When B on Te's site in rhombohedral Sb2Te3 in R-3m (on the 6c site with 3 Sb neighbours at a mean 3.00 Å, in the growth that favours it most, with chemical potentials relative to the elements of 0 eV for B and -0.22 eV for Te) is calculated with r2SCAN+rVV10 with HSE06 band edges + a hydrogenic model with r2SCAN's band mass (remark: an unsure finite-size correction; not checked against measurements), the formation energy with Fermi level at valence band top (charge 0) is 2.65 eV.
When the point defect Cd(In) in bixbyite In2O3 (charge +1, spin 1, on the In site with 6 O at a mean 2.19 Å, about C2 symmetry, nucleus: In with 6 O at 2.13 to 2.22 Å, 4.33 Å from the atom with the most spin, mean of 2 alike) is calculated with r2SCAN on HSE06 geometries (remark: a lower, rearranged state exists), the quadrupole coupling eQVzz/h of ¹¹⁵In is -102 MHz and the net spin on the atom (in its Voronoi cell) is -0.001 electrons.
We ran PW6B95-D3(BJ)//ωB97X-D3(BJ) on the gas-phase conversion of GeH3OCH3 to GeH2(OCH3)2 via protonolysis by CH3OH with release of H2 and found that its reaction enthalpy at 298 K is -35.8 kJ/mol.
When the reactant complex (RC) of the oxidative addition Ru(CH2CHCHCH2)(CO)2(g) + CH3CH2I(g) → Ru(CH2CHCHCH2)(C2H5)I(CO)2(g) (singlet) is calculated with ωB97X-D3(BJ), the C-I distance (bond that the reaction breaks) is 2.13 Å, the C-I Mayer bond order (bond that the reaction breaks) is 1.00, the Ru-C distance (bond that the reaction forms) is 3.79 Å, the Ru-C Mayer bond order (bond that the reaction forms) is 0.00, the Ru-I distance (bond that the reaction forms) is 2.68 Å and the Ru-I Mayer bond order (bond that the reaction forms) is 0.57.
When the BF3 adsorbate on Ir(100) is calculated with detailed balance with unit sticking on rev-vdW-DF2 (remark: this method missed its lab check on binding energies), the log10 of the desorption rate constant in s⁻¹ (200 °C) is 12.9, the log10 of the desorption rate constant in s⁻¹ (300 °C) is 13.0 and the log10 of the desorption rate constant in s⁻¹ (400 °C) is 13.1.
We ran ωB97X-D3(BJ) on gaseous Te(NH2)(NHtBu)⁻ (doublet, anion of: amido(tert-butylamido)tellurium) and found that its zero-point energy is 4.390 eV.
We ran PBE0-D3(BJ)/SMD//B3LYP-D4 on HCl-assisted aqueous H2O2 oxidation of Si-H in the SiH2(SiH3)-H model cluster of silicon (3 further explicit waters, etchant at 1 mol/L, its parts already together, one-step oxidation) (remark: this method missed its lab check; the change with temperature is unreliable) and found that its log10 of the Eyring rate per bond in s⁻¹ (80 °C, 1 mol/L of preassociated etchant) is -6.3.
When the O(C)–B(Si) pair in 3C-SiC in F-43m (3C polytype, charge +1, C3v symmetry, local vibrational mode: the only one, mostly of atoms other than the defect's B and O, 2-fold degenerate, in a phonon gap) is calculated with HSE06 at r2SCAN's lattice (remark: its lab check passed, but had no case like this), the harmonic wavenumber is 706 cm-1.
When Ga on Si's site near the interface of pseudomorphic Si0.75Ge0.25 on Si(001) (2.0 Å into the Si from interface 1, at a site bonded to 4 Si, Fermi level at the VBM of Si0.75Ge0.25, against α-Ga and Si) is calculated with HISS (remark: one site in one model; a hybrid's energy for a metal is a doubtful reference; not checked against measurements), the formation energy (charge -1) is 0.99 eV.
When an O atom (bonded to 1 Ga and 2 Zn at 1.83 to 1.85 Å) in amorphous Ga-Zn-O with Ga:Zn = 1:2 (defect-free, quenched sample 7) is calculated with r2SCAN with semicore states (remark: such values missed their lab check; a learned potential made the glass), the quadrupole coupling C_Q of ¹⁷O is 5.46 MHz.
We ran optB88-vdW//rev-vdW-DF2 on the reaction Cu(P(CH3)3)(Cp)* → Cu(Cp)* + P(CH3)3* on Al-terminated θ-CuAl2(001) precovered with 15.9 Al per nm² (1.83 nm² cell) (remark: the same calculation in rev-vdW-DF2 missed its lab check on clean surfaces' barriers) and found that its energy of the transition state relative to the gas-phase reactant is -1.71 eV and its energy of the transition state less that on the clean surface, both relative to the gas is -0.13 eV.
We ran PBEsol on the band of the N-H stretch of weakly hydrogen-bonded NH bonded to Ru and Si (one mode per cell) at the reacting site after the step N-H* + Ru(EtCp)(dmpd) → N-Ru(EtCp)* + Hdmpd (dmpd = 2,4-dimethylpentadienyl) on β-Si3N4(0001) surface terminated with 6.0 NH2 and 6.0 NH per nm² (1.5 nm² cell) (remark: the product may have lower forms) and found that its mean length of the stretching bonds is 1.023 Å.
We ran PBEsol on HSE06 geometries on interstitial O (charge +1; spin moment 1 μB; 0.6 Å into the amorphous HfO2 from the interface; nearest its centre are O at 0.0 Å, O at 1.3 Å and Hf at 2.4 Å) in a stack of a-HfO2 on a-SiO2 (remark: atoms' shifts narrowly missed their lab check; one small model of the interface; a lower structure may be missing) and found that its initial-state O 1s binding-energy shift caused by the defect (one atom 3.5 Å from the defect's centre) is 1.01 eV, its initial-state O 1s binding-energy shift caused by the defect (one atom 3.6 Å from the defect's centre) is 1.16 eV, its initial-state O 1s binding-energy shift caused by the defect (one atom 3.7 Å from the defect's centre) is 0.23 eV and its initial-state Hf 4f binding-energy shift caused by the defect (one atom 3.8 Å from the defect's centre) is 0.31 eV.
We ran r2SCAN on Au on Si's site in Ti3SiC2 in P63/mmc (remark: not checked against measurements) and found that its solution energy (against bulk Au and bulk Si) is 0.76 eV.
We ran HSE06 on the N(O)–Ge(Si) pair in alpha-quartz SiO2 in P3221 (in its lowest form at each charge) (remark: not checked against measurements) and found that its relaxation volume (charge -1, Fermi level at the valence band top) is 6.8 Å³, its relaxation volume (charge -1, Fermi level at the conduction band bottom) is -10.0 Å³, its slope of the formation energy with tensile biaxial strain in the (001) plane (charge -1, Fermi level at the valence band top) is -28 meV/%, its slope of the formation energy with tensile strain under uniaxial stress along [100] (charge -1, Fermi level at the valence band top, minimum over orientations) is -21 meV/% and its slope of the formation energy with tensile strain under uniaxial stress along [100] (charge -1, Fermi level at the valence band top, maximum over orientations) is -8 meV/%.
When the surface reaction SiHCl3_ad → SiCl3_ad + H_ad on Si-terminated MoSi2(112) (tetragonal phase) in the presence of 16.9 coadsorbed F per nm² (1.24 nm² cell) is calculated with r2SCAN+rVV10//rev-vdW-DF2 (remark: the same calculation in rev-vdW-DF2 missed its lab check on clean surfaces' barriers; the surface itself rearranges; the layer has a lower arrangement that the search missed; the layer rearranges into a higher form than its reference, and a lower one may exist; may include a further rebuilding of the surface; further bonds break past the saddle), the activation barrier from the adsorbed reactant is 3.71 eV.
We ran r2SCAN molecular dynamics on the recoil ejection of Mg from the surface of initially bare MgO(100), with O replaced by 2 F at 5.7 per nm² (kick along the outward normal to the Mg atom, which has 3 Mg-O and 2 Mg-F bonds to the surface and lies 2.27 Å below the highest atom, 1.41 nm² cell at 0 K, one trajectory after a recoil of 13.92 eV) and found that its rise of the Mg (at 5.19 fs) is 0.54 Å, its rise of the Mg (at 10.67 fs) is 1.08 Å, its rise of the Mg (at 15.71 fs) is 1.52 Å, its rise of the Mg (at 22.75 fs) is 2.05 Å, its rise of the Mg (at 31.33 fs) is 2.58 Å and its rise of the Mg (at 39.81 fs) is 3.02 Å.
When a Ge3≡Ge• dangling bond near the GeO2/Ge(001) interface (1.5 Å into the Ge from interface 2, total charge 0, reaction: Ge• + HF → Ge-F + H) is calculated with RPBE + transition-state theory with a kT/h prefactor (remark: one path at one site in one model; the released atom ends up bonded, not free; not checked against measurements), the log10 of the zero-point-corrected forward rate per second (at 125 °C) is -2.4, the log10 of the zero-point-corrected forward rate per second (at 400 °C) is 4.1, the log10 of the zero-point-corrected reverse rate per second (at 125 °C) is 10.3 and the log10 of the zero-point-corrected reverse rate per second (at 400 °C) is 11.6.
When the point defect W(Zr) in cubic ZrC in Fm-3m is calculated with optB86b-vdW on r2SCAN geometries (remark: not checked against measurements), the solution energy (against bulk W and bulk Zr) is 1.69 eV.
When the etch step *NH + HF(g) → F (on 1 W) + *NH-H (HF splitting its H-F bond; once the site has reacted with 1 HF) on bare tetragonal W2N(001), of the β-Mo2N type (1.46 nm² cell) is calculated with r2SCAN+rVV10 (remark: the saddle covers only a later part of the step; the surface is metastable, as it has a lower form), the Bader charge of the reacting W atom at the transition state is 0.77 e, the Bader charge of the reacting N atom at the transition state is -1.36 e, the Bader charge of the reacting F atom at the transition state is -0.78 e and the Bader charge of the reacting H atom at the transition state is 0.76 e.
When layered hexagonal ZnO co-doped with 8.33 cat% Li and 8.33 cat% Al, held flat (stress-free, one quasi-random Zn40Li4Al4O48 cell) is calculated with r2SCAN+rVV10, the effective coordination number of O is 4.3 and the mean bond length of O is 1.995 Å.
When a Zn atom (bonded to 4 O; 3.16 Å from the defect) at an O vacancy (charge 0; the missing O was bonded to 4 Zn; nearest metals Zn at 1.6 Å, Zn at 1.7 Å, Zn at 1.9 Å, Zn at 2.4 Å and Zn at 3.1 Å) in amorphous Ga-Zn-O with Ga:Zn = 1:5 is calculated with HSE06 on r2SCAN geometries (remark: such values missed their lab check; a learned potential made the glass; the sign means little, as η is near 1), the quadrupole coupling C_Q of ⁶⁷Zn is -17.7 MHz.
We ran r2SCAN on interstitial H in the SiO2/Si(111) interface region (0.8 Å into the amorphous SiO2 from interface 2, bonded to 1 O at charge +1, bonded to 1 Si at charge -1) (remark: one site in one model; the same calculation in HSE06 missed its lab check) and found that its transition level above valence band of Si (+1/-1) is 0.44 eV.
When Pt in hcp Ru at the symmetric tilt grain boundary with boundary plane (10-11) and rotation axis [1-210] (substituting on the most compressed Ru site, one solute atom per 0.66 nm²) is calculated with r2SCAN (remark: this method missed its lab check), the segregation energy from a substitutional site in bulk Ru (negative if bound) is -0.02 eV.
We ran RPBE on r2SCAN geometries on the point defect Bi(Si) in orthorhombic TiSi in Pnma (remark: not checked against measurements) and found that its solution energy (against bulk Bi and bulk Si) is 3.37 eV.
When a Ga atom (bonded to 5 O at 1.88 to 2.01 Å) in amorphous In-Ga-O with In:Ga = 1:5 (defect-free, quenched sample 5) is calculated with LAK on r2SCAN geometries (remark: such values missed their lab check; a learned potential made the glass), the quadrupole coupling C_Q of ⁷¹Ga is 12.8 MHz.
We ran r2SCAN molecular dynamics on one impact of a neutral 35 eV Ar atom on bare amorphous Al2O3 (incident along the normal, aimed at a point 0.1 Å from the middle of the widest gap between the top atoms, on a line that passes 0.60 Å from O 1.6 Å below the top and 1.78 Å from Al 1.7 Å below the top, slab at 0 K, depths below the host's highest atom, negative above it) (remark: one trajectory, not a mean; a learned potential made the glass) and found that its distance from the projectile to its nearest atom (at 1 fs) is 3.35 Å, its distance from the projectile to its nearest atom (at 6 fs) is 2.71 Å, its distance from the projectile to its nearest atom (at 11 fs) is 2.11 Å, its distance from the projectile to its nearest atom (at 16.1 fs) is 1.65 Å, its distance from the projectile to its nearest atom (at 18.3 fs) is 1.59 Å and its distance from the projectile to its nearest atom (at 23 fs) is 1.77 Å.
When Zn2SnO4 (P4122), with 25% of Sn replaced by Ge (3.1 × 10^21 cm^-3) (periodic array of neutral dopants, at the undoped r2SCAN lattice, no spin-orbit coupling) is calculated with TASK on r2SCAN geometries (remark: not checked against measurements), the band velocity relative to the undoped band's (corrected for the array's band folding, conduction band, at the level that one electron per dopant would reach) is 1.01, the spectral weight kept by the unfolded band (conduction band, at the level that one electron per dopant would reach) is 98 %, the share of the band on Ge (conduction band, at the level that one electron per dopant would reach) is 5.2 % and the share of the band on the replaced atom before doping (conduction band, at the level that one electron per dopant would reach) is 6.4 %.
When the point defect Mg(Ga) in alpha-Ga2O3 in R-3c (charge +1) is calculated with HSE06, the distance from Mg to O (the nearest O) is 1.91 Å, the stretching force constant between Mg and O (the nearest O) is 9.0 eV/Å², the distance from Mg to O (the 2nd nearest O) is 1.96 Å, the stretching force constant between Mg and O (the 2nd nearest O) is 7.5 eV/Å², the distance from Mg to O (the 3rd nearest O) is 1.98 Å and the stretching force constant between Mg and O (the 3rd nearest O) is 5.6 eV/Å².
When a regular Si-Si bond with added OH near the interface of SiO2 on Si0.75Ge0.25(001) strained to Si (1.6 Å into the Si0.75Ge0.25 from interface 1) is calculated with HISS (remark: one site in one model; a metastable level in HSE06; a lower structure may be missing; its depth differs with its charge; the same calculation in HSE06 missed its lab check), the transition level above valence band of Si0.75Ge0.25 (0/-1) is 0.81 eV.
We ran r2SCAN+rVV10 on a C atom (bonded to O and 2 C) of intact adsorbed acetylacetone (enol) on clean GaN(10-10) (coverage 1.01 per nm²) (remark: at best metastable, as a reacted form is lower) and found that its bond length C-O is 1.28 Å, its shortest bond length C-C is 1.42 Å, its longest bond length C-C is 1.50 Å and its height above the adsorbate-free surface's top heavy atom is 2.2 Å.
When the gas-phase ion-pair formation e⁻ + CoCp(CO)(thf) → Co(CO)(thf)⁺ + Cp⁻ + e⁻ (thf: tetrahydrofuran) is calculated with PBE0-D3(BJ)//ωB97X-D3(BJ) (remark: not checked against measurements; the double hybrid and the other functionals disagree; a ground state's spin is unsure), the thermochemical threshold energy at 0 K is 6.84 eV.